{"compound": "Mg₇H₁₂F₂", "space_group": "No. 14", "method": "r²SCAN", "volume per atom [Å^3/atom]": 10.2}
{"compound": "Sb3AsS6", "space_group": "Pmc21", "method": "r2SCAN+rVV10", "bulk modulus B [GPa]": 28}
{"compound": "LaO", "space_group": "P-3m1", "system": "(10-10) surface", "method": "r2SCAN+rVV10", "γ_surf [J m-2]": 0.99}
{"compound": "Cs₂NaGdH₆", "space_group": "No. 225", "method": "r²SCAN", "density [g cm⁻³]": 3.74, "cohesive energy of the solid [eV per atom]": 2.39}